{"compound": "ZnS", "space_group": "P6222", "method": "HSE06+D3(BJ)", "calculated energy band gap [eV]": 2.91, "measured": "ZnS (phase not stated): band gap 3.8 eV (298 K)"}
{"compound": "Al2ZrO5", "space_group": "Cmcm", "method": "sX-LDA", "calculated energy band gap [eV]": 6.32}
{"compound": "AgZnAsO4", "space_group": "I-4", "method": "hybrid DFT (HSE06)", "calculated energy band gap [eV]": 2.79}
{"compound": "AgGaSi5", "space_group": "P4/mmm", "method": "hybrid DFT (HSE06)", "calculated energy band gap [eV]": 0.00}
{"compound": "ordered AlP0.5As0.5", "space_group": "R-3m", "system": "under biaxial strain of +2.4% in the (0001) plane", "method": "hybrid DFT (HSE06)", "calculated energy band gap [eV]": 0.00}
{"compound": "ZrIrIn5", "space_group": "P4/mmm", "method": "hybrid DFT (HSE06)", "calculated energy band gap [eV]": 0.00}
{"compound": "D03 Cu3Al", "method": "hybrid DFT (HSE06)", "calculated energy band gap [eV]": 0.00}
{"compound": "Ag2InSnSb2", "space_group": "R3m", "method": "DFT (r2SCAN)", "calculated energy band gap [eV]": 0.00}
{"compound": "FeB", "space_group": "P-6m2", "system": "under biaxial strain of +1.5% in the (11-20) plane", "method": "DFT-PBEsol", "calculated energy band gap [eV]": 0.00, "measured": "unstrained FeB (Pnma): band gap 0 eV (a metal, no gap)"}
{"compound": "Sn2Ge3Se2Te3", "space_group": "R3m", "method": "AM05", "calculated energy band gap [eV]": 0.22}
{"compound": "OBr2", "space_group": "I41/amd", "method": "HSE06+D3(BJ)", "calculated energy band gap [eV]": 1.85}
{"compound": "Sn4S2SeTe", "space_group": "P4mm", "method": "r2SCAN0", "remark": "doubtful", "calculated energy band gap [eV]": 0.77}